Computed values

Task: estimate the r2SCAN ΔSCF result for an O atom (neighbours Ga at 1.94 Å (which has 5 O), Ga at 1.95 Å (5 O), Ga at 2.15 Å (5 O), In at 2.18 Å (5 O); 2.49 Å from the defect) at an O vacancy (charge 0; the missing O was bonded to 1 In and 2 Ga; nearest metals Ga at 1.5 Å, Ga at 1.5 Å, In at 2.3 Å, Ga at 2.7 Å and Ga at 3.5 Å) in a-In–Ga–Zn–O with cation ratio In:Ga:Zn = 2:3:1 (remark: not checked against measurements; a learned potential made the glass).
Answer: O 1s XPS binding energy shift vs. the mean over O atoms in the defect-free film 0.18 eV